Computed values

Within PBE, trigonal LiInTe2 (P3m1, No. 156) ((0001) plane strained biaxially by +0.75%) (remark: without LO-TO splitting) is found to have a highest optical phonon frequency at Γ of 352 1/cm.
Within SevenNet-l3i5 (machine-learned potential), monoclinic TaMoRu3Co3 (Pm, No. 6) (remark: without LO-TO splitting) is found to have a highest optical phonon frequency at Γ of 240 1/cm.
tetragonal Ca2HfMnBi4 (P-4m2, No. 115) was studied in PBEsol, where its mean atomic volume equals 26.9 Å³/atom.
orthorhombic TiPtSi2 (Pmmm, No. 47) was studied in PBE, where its D(E) averaged from about 0.2 eV below to about 0.2 eV above E_F equals 0.562 states/eV per atom and its average v_F equals 4.513 10⁵ m/s.
trigonal SrGeCO (P3m1, No. 156) was studied in r2SCAN, where its D(E) averaged from about 0.2 eV below to about 0.2 eV above E_F equals 0.934 states/eV per atom and its average v_F equals 2.025 10⁵ m/s.
orthorhombic NiCu (Cmmm, No. 65) (at p = 6 GPa) was studied in WC, where its average v_F equals 3.323 10⁵ m/s.
Within optB88-vdW, a 2D sheet of WSeTe (remark: without LO-TO splitting) is found to have a highest optical phonon frequency at Γ of 269 1/cm.
Within PBE+D3, orthorhombic Ag2CuSn (Pmn2_1, No. 31) ((001) plane strained biaxially by -1.5%) is found to have a calculated VBM–CBM gap of 0.00 eV.
Within PBEsol, WRuO4 (Cmmm) (+2.4% biaxial strain in the (001) plane, other dimensions held) is found to have a D(E) averaged from about 0.2 eV below to about 0.2 eV above E_F of 0.478 states/eV per atom.
Within PBEsol, rhombohedral TaSiC2 (R3m, No. 160) is found to have an E_form of 0.09 eV/atom.
Within PBEsol, trigonal Mg6SSe5 (P3m1, No. 156) is found to have a calculated minimum direct band gap of 2.614 eV.
Within rev-vdW-DF2, AlP (P-6m2) (at 2 GPa) is found to have a calculated VBM–CBM gap of 0.00 eV. Experimentally, AlP (zincblende, F-43m) at ambient pressure has a band gap of 2.49 eV (0 K, indirect).